Computed values

Calculations on B1 LiF with r2SCAN meta-GGA (remark: doubtful) yield a hole conductivity effective mass (directional harmonic mean) of 2.373 m_e.
With GGA-PBEsol, we obtain for lonsdaleite Ge (+0.5% [11-20] uniaxial strain) a strain energy of 0.198 meV atom⁻¹ and a longitudinal stress in uniaxial tension (+) or compression (−) of 0.629 GPa.
With GGA-PBE, we obtain for orthorhombic Sc6InN7 (space group Immm, no. 71) (-4.5% [010] uniaxial strain) a longitudinal stress in uniaxial tension (+) or compression (−) of -17.52 GPa.
Calculations on GeSi7 (space group I-42m) with DFT-LDA yield a Voigt–Reuss–Hill shear modulus of 60.36 GPa, a polycrystalline Young's modulus (Hill) of 147.9 GPa, a second-order elastic constant C11 of 150.2 GPa, a second-order elastic constant C12 of 59.34 GPa and a second-order elastic constant C13 of 59.41 GPa.
Calculations on tetragonal GaAlP2 (space group P-4m2, no. 115) ((001) biaxial strain, ε = +1%) with PET-OMAD-S (machine-learned potential) yield an atomic volume of 20.5 Å3/atom.
With SCAN, we obtain for tetragonal Pb2ZrTiO6 (space group P4mm, no. 99) a calculated direct band gap of 2.461 eV.
Calculations on hexagonal MgSe (space group P63mc, no. 186) with TPSS yield an atomic volume of 26.8 Å3/atom.
Calculations on cubic InN with GFN1-xTB (tight binding) yield an E − E_WZ of -9.41 meV atom⁻¹.